DFT results

Task: estimate the r2SCAN meta-GGA result for Ge2ZrSiO6 (Pmm2, #25).
Answer: energy of formation -2.20 eV per atom

Task: estimate the DFT (PBE) result for GePt3S4 (Pmmm, #47) (on the lattice of SnPt3S4).
Answer: density of states within about 0.2 eV of the Fermi level 0.259 states/eV per atom

Q: What does PBE+D3(BJ) give for bismuth trifluoride (BiF3) (P6_3/mmc, #194)?
A: The energy relative to the Pnma structure is 45.01 meV/atom.

Task: estimate the AM05 result for half-Heusler TiFeSb.
Answer: net moment 0.31 μB per atom

Q: What does DFT (PBE) give for Fe2PtPd (P4/mmm, #123) (no spin)?
A: The volume is 13.0 Å³ per atom.

Q: What does DFT (PBEsol) give for PtIrGeSi (Pmn2_1, #31) (-2% uniaxial strain along [010])?
A: The density of states within about 0.2 eV of the Fermi level is 0.140 states/eV per atom, the energy relative to the unstrained cell is 6.101 meV/atom and the uniaxial stress, positive in tension is -6.531 GPa.

Q: What does DFT (PBEsol) give for Ga4SbP3As2 (Cm)?
A: The energy of formation is -0.14 eV per atom.

Task: estimate the DFT (PBE) result for AlB2-type VB2 (P6/mmm) (+1.6% uniaxial strain along [1-100]) (remark: without LO-TO splitting).
Answer: top optical phonon 911 cm⁻¹

Q: What does DFT (PBEsol) give for Cd5ZnS5Se (P3m1, #156)?
A: The mean electron mass is 0.10 electron masses.

Task: estimate the DFT (PBE) result for Ag6SiMoO8 (R3, #146) (remark: without LO-TO splitting).
Answer: top optical phonon 854 cm⁻¹

Q: What does DFT-LDA give for AuGaO2 (R3m)?
A: The volume is 12.9 Å³ per atom.

Task: estimate the SevenNet-l3i5 (machine-learned potential) result for ZrSiC2 (R3m, #160) (remark: doubtful: the cell is unstable against strain in DFT).
Answer: bulk modulus 151 GPa